Simulation summary

When rock-salt BaO (temperature: 300, carriers: electrons, doping: 19) is calculated with r2SCAN meta-GGA, the ratio of the best axis's peak power factor with electrons at 300 K by AMSET to the worst axis's at that doping is 1.0, the peak figure of merit with electrons at 300 K for an assumed lattice is 0.34, the electrons' deformation potential is 3.4 eV, the electronic permittivity, as AMSET was given it is 3.9 and the static permittivity, as AMSET was given it is 70.9.
We ran r2SCAN meta-GGA on ilmenite-type GeO₃Zn (R3̄) (temperature: 300, carriers: electrons, doping: 19) and found that its ratio of the best axis's peak power factor with electrons at 300 K by AMSET to the worst axis's at that doping is 1.1, its peak figure of merit with electrons at 300 K for an assumed lattice is 0.09, its electrons' deformation potential is 9.6 eV, its electronic permittivity, as AMSET was given it is 4.0, its static permittivity, as AMSET was given it is 14.2 and its polar phonon's effective energy is 67 meV.
We ran r2SCAN meta-GGA on Ag₂HgSSe₃Si (Cm) (temperature: 300, carriers: electrons, doping: 19) and found that its ratio of the best axis's peak power factor with electrons at 300 K by AMSET to the worst axis's at that doping is 1.7, its peak figure of merit with electrons at 300 K for an assumed lattice is 0.06, its electrons' deformation potential is 5.5 eV, its electronic permittivity, as AMSET was given it is 8.2 and its static permittivity, as AMSET was given it is 14.3.
We ran r2SCAN meta-GGA on O₈Te₂Zr (C2/c) (temperature: 300, carriers: electrons, doping: 19) and found that its ratio of the best axis's peak power factor with electrons at 300 K by AMSET to the worst axis's at that doping is 1.4, its peak figure of merit with electrons at 300 K for an assumed lattice is 0.10, its electrons' deformation potential is 6.1 eV, its electronic permittivity, as AMSET was given it is 4.4, its static permittivity, as AMSET was given it is 12.8 and its polar phonon's effective energy is 67 meV.
When alpha-LiAlO2 (R-3m) (temperature: 300, carriers: electrons, doping: 19) is calculated with r2SCAN meta-GGA, the ratio of the best axis's peak power factor with electrons at 300 K by AMSET to the worst axis's at that doping is 1.4, the peak figure of merit with electrons at 300 K for an assumed lattice is 0.13, the electrons' deformation potential is 10.2 eV, the electronic permittivity, as AMSET was given it is 2.9 and the static permittivity, as AMSET was given it is 11.2.
When BaCaGa₄O₈ (Imm2) (temperature: 300, carriers: electrons, doping: 19) is calculated with r2SCAN meta-GGA, the ratio of the best axis's peak power factor with electrons at 300 K by AMSET to the worst axis's at that doping is 1.2, the peak figure of merit with electrons at 300 K for an assumed lattice is 0.08, the electrons' deformation potential is 2.4 eV, the electronic permittivity, as AMSET was given it is 3.3, the static permittivity, as AMSET was given it is 11.2 and the polar phonon's effective energy is 42 meV.
We ran r2SCAN meta-GGA on AgAlO₂ (P6₃/mmc) (temperature: 300, carriers: electrons, doping: 19) and found that its ratio of the best axis's peak power factor with electrons at 300 K by AMSET to the worst axis's at that doping is 3.7, its peak figure of merit with electrons at 300 K for an assumed lattice is 0.13, its electrons' deformation potential is 7.1 eV, its electronic permittivity, as AMSET was given it is 5.3 and its static permittivity, as AMSET was given it is 10.0.